According to DD-r²SCANH, Br substituting for O (site 2 of 2) in La3BiO6 (R-3) (1 in 24) has a calculated gap between filled and empty levels of 2.391 eV, a net spin moment of the cell of 1 μB and a largest spin moment on one atom of 0.136 μB.
At the LDA level, a Br_S center in cubic PtPS (P213, cubic) (1 in every 16 substituted) (remark: doubtful: it includes the strain energy of another functional's geometry) shows a substitution energy of 1.46 eV.
According to rev-vdW-DF2, a neutral Nb_Ti center (site 1 of 4) in tetragonal HfTi4NbN6 (P4mm, tetragonal) (48-atom supercell, referenced to the pure elements) (remark: doubtful: it includes the strain energy of another functional's geometry) has a formation energy of 1.34 eV.
At the AK13 level, Be6NiO8 (Fm-3m) shows a hole mass (harmonic mean over directions) of 1.414 m_e.
At the PET-OMat-S (machine-learned potential) level, a tetragonal CaPd4Sn2(1 0 1) slab (I4/mcm, tetragonal) (11.6 Å thick film) shows a surface energy of 0.95 J/m2.
According to r2SCAN, orthorhombic PtCoRh4Al6 (Amm2, orthorhombic) (remark: doubtful: it includes the strain energy of another functional's geometry) has a formation energy of -1.02 eV/atom.
According to TM, a neutral v_O center in trigonal PbPoMnO6 (P312, trigonal) (27-atom supercell, referenced to the pure elements) (remark: doubtful: it includes the strain energy of another functional's geometry) has a formation energy of 1.09 eV.
According to r²SCAN+D3(BJ), an As_Te center in monoclinic W2Se3Te (P2/m, monoclinic) (1 in every 4 substituted) (remark: doubtful: the moment doesn't fit the electron count, so bands are partly filled on this k-mesh) has a net spin moment of the cell of 0.656 μB and a largest spin moment on one atom of 0.121 μB.
At the rev-vdW-DF2 level, a 2D form of monoclinic WMo2ReSe8 (Pm, monoclinic) (number of layers: 1) shows a density of states within about 0.2 eV of the Fermi level of 0.436 states/eV per atom.
At the vdW-DF2 level, Ir6Pt4NiPd (P-1) shows a density of states within about 0.4 eV of the Fermi level of 1.320 states/eV per atom.
According to HSE06, a Ge_Ga center (site 2 of 2) in famatinite InGa3As4 (1 in every 12 substituted) has a calculated widest gap near the Fermi level of 0.686 eV and a calculated gap between filled and empty levels of 0.000 eV. As measured, In0.25Ga0.75As (alloy, F-43m) has a band gap of 1.18 eV (film, strained on GaAs, optical measurement).
According to PBEsol, Sn6Te3Se2 (C2/m) has a volume of 28.5 Å³/atom.
At the SOGGA level, a neutral Nb_Ta center in monoclinic TaNb4Si3 (C2/c, monoclinic) (32 atoms/cell) shows a density of states within about 0.4 eV of the Fermi level of 0.562 states/eV per atom.
According to r2SCAN, C substituting for Ge (site 1 of 5) in Ge5Si7 (Pm) (1 in 10) has a lattice constant a of 5.414 Å, a lattice constant b of 3.842 Å, a lattice constant c of 11.55 Å, a mean distance from the doped site to its 4 nearest neighbours of 2.019 Å and a change in volume per atom of -5.426 %.
At the HSE06 level, monoclinic Sc2Ag2HfZrS8 (C2/m, monoclinic) shows a density of 4.476 g/cm³, a mean distance to the nearest neighbour of 2.528 Å, a lattice constant a of 13.11 Å, a lattice constant b of 7.608 Å, a lattice constant c of 7.556 Å and a β of the conventional cell of 125.0 °.
According to PBEsol, an Er_Sr center in cubic strontium titanate (1 in every 8 substituted) (remark: doubtful) has a net spin moment of the cell of 2.54 μB and a largest spin moment on one atom of 2.515 μB.
At the OFR2 level, a neutral v_Ge center in tetragonal Ti2NbGe2 (P4/mbm, tetragonal) (40-atom supercell, referenced to the pure elements) (remark: doubtful: it includes the strain energy of another functional's geometry) shows a formation energy of 3.21 eV.
At the PBEsol level, a neutral Al vacancy (site 4 of 5) in Mo2NiAl9 (P1) (36-atom cell) shows a density of states within about 0.4 eV of the Fermi level of 0.502 states/eV per atom.
According to PET-MAD-S 1.6+D3(BJ) (machine-learned potential), monoclinic Sn2Ge2S3Se5 (Pm, monoclinic) has a volume of 23.4 Å³/atom.
According to SOGGA, the (11-20) surface of Zr4Sb2AsP (P-3m1) (5.7 Å film) (remark: doubtful: it includes the strain energy of another functional's geometry) has a surface energy of 1.73 J/m2.
At the r²SCAN+SOC level, a neutral v_Ga center in orthorhombic In9Ga2Sn (Pmmm, orthorhombic) (24-atom supercell, referenced to the pure elements) (remark: doubtful: it includes the strain energy of another functional's geometry) shows a formation energy of -0.22 eV.
At the r2SCAN level, a Zr_In center in CuAl2-type AgIn2 (1 in every 16 substituted) shows a substitution energy of -0.01 eV.
At the PBE0 level, Nb substituting for Ti in Cr2TiO4 (C2/c) (1 in 4) (remark: doubtful) shows a calculated widest gap near the Fermi level of 2.179 eV.
According to PBEsol, monoclinic Ge2Si5C (Cm, monoclinic) has a formation energy of 0.28 eV/atom.
According to HSE06, a trigonal K2PbSnAs2(11-20) slab (P3m1, trigonal) (4.2 Å thick film) has a mean distance to the nearest neighbour of 2.818 Å, a distance between the film's outermost nuclei of 3.319 Å and a shortest distance between two atoms of 2.558 Å.
According to HSE06, a neutral Se_i center in triclinic Pb8S5Se3 (P-1, triclinic) (32 atoms/cell) has a calculated widest gap near the Fermi level of 0.899 eV and a calculated gap between filled and empty levels of 0.899 eV.
According to MACE-MPA-0 (machine-learned potential), a neutral v_Ga center (site 3 of 4) in monoclinic YCu4Ga8 (C2/m, monoclinic) (26-atom supercell, referenced to the pure elements) has a formation energy of 0.18 eV.
At the r2SCAN level, monoclinic Ga6NSb3As2 (Pm, monoclinic) shows a volume of 23.6 Å³/atom.
According to LAK, monoclinic Hg4SeSTe2 (C2, monoclinic) (remark: doubtful: it includes the strain energy of another functional's geometry) has an energy of mixing from Hg2SeTe and Hg2STe in the I-42d structure of 0.816 meV/atom.
According to r²SCAN+D4, a cubic strontium nitride fluoride(0 0 1) slab (Fd-3m, cubic) (10.6 Å thick film) has an ionization energy of 2.49 eV.
According to mBEEF, a neutral Pd vacancy in Zr2Nb2Pd (I4/mmm) (25-atom cell) has a density of states within about 0.4 eV of the Fermi level of 0.962 states/eV per atom.
According to PBEsol, an orthorhombic cerium gallate(0 0 1) slab (Pnma, orthorhombic) (5.4 Å thick film) has a mean distance to the nearest neighbour of 2.011 Å, a distance between the film's outermost nuclei of 4.503 Å and a shortest distance between two atoms of 1.906 Å.